First-principles data

Formula  Symmetry  Case  Method  Remark  Result
monoclinic SrCaSnPbTe4  P2/m  -  r²SCAN  -  energy relative to the composition-weighted average of SrCaSn2Te4 and SrCaPb2Te4 in their P2/m forms -2.407 meV/atom
tetragonal Cu2MoSe4  I-42m  2D sheet, 4-layer-thick film  rVV10  -  hole effective mass (harmonic mean over directions) 0.992 m₀
orthorhombic CaAuZnGa2  Imm2  neutral Ca-on-Ga antisite defect (4-fold site), 25 atoms/cell  r²SCAN  -  near-Fermi-level density of states (DOS, window half-width ≈ 0.4 eV) 0.374 states/eV per atom
monoclinic VFe2S4  Cm  -  GGA-PBEsol  -  atomic volume 13.2 Å^3/atom
hexagonal Ni3ZnSi2  P6/mmm  Co atom occupying a Ni lattice site, 1 in every 18 substituted  GGA-PBEsol  -  near-Fermi-level density of states (DOS, window half-width ≈ 0.4 eV) 0.436 states/eV per atom
2H-stannic sulfide  -  Pt atom occupying a Sn lattice site, 1 in every 9 substituted  MACE-MPA-0+D3(BJ) (machine-learned potential)  -  substitutional energy 0.26 eV
trigonal TiPtS3Te  P3m1  -  LDA  doubtful: it includes the strain energy of another functional's geometry  E_form -0.83 eV per atom
trigonal Mg3Ru3Ga2B  P31m  Mn atom occupying a Mg lattice site, 1 in every 9 substituted  r²SCAN  -  cell parameter a 6.802 angstrom; unit cell dimension c 3.092 angstrom; average distance from the impurity site to the 13 nearest atoms 2.742 angstrom; volume change per atom -0.806 %
orthorhombic lanthanum copper oxide  -  -  HSE12s  -  near-Fermi-level density of states (DOS, window half-width ≈ 0.4 eV) 0.108 states/eV per atom
(100) tetragonal Cs2CaI4 surface  I4/mmm  6.0 Å slab  HSE  -  calculated direct gap E_g,dir 5.000 eV
hexagonal ZrNbW2N4  P-6m2  neutral W-on-Nb antisite defect, 32 atoms/cell  GGA-PBEsol  -  near-Fermi-level density of states (DOS, window half-width ≈ 0.4 eV) 0.320 states/eV per atom
tetragonal HfTaNb  I4mm  -  HSE  -  calculated bandgap energy 0.00 eV
(11-20) trigonal ordered Ga0.25Al0.75As0.5Sb0.5 surface  P3m1  8.3 Å slab  r²SCAN  -  electron affinity 3.72 eV
orthorhombic YSc2Cu  Cmcm  neutral Cu-on-Sc antisite defect, 32 atoms/cell  HSE  -  near-Fermi-level density of states (DOS, window half-width ≈ 0.4 eV) 0.702 states/eV per atom
zincblende mercury(II) sulfide  -  Pb atom occupying a Hg lattice site, 3.7% Pb substitution  r²SCAN  -  cell parameter a 5.952 angstrom; average distance from the impurity site to the 4 nearest atoms 2.776 angstrom; volume change per atom 1.196 %
triclinic Rh2Cu5  P-1  neutral H interstitial defect, 28 atoms/cell  GGA-PBEsol  -  near-Fermi-level density of states (DOS, window half-width ≈ 0.4 eV) 0.906 states/eV per atom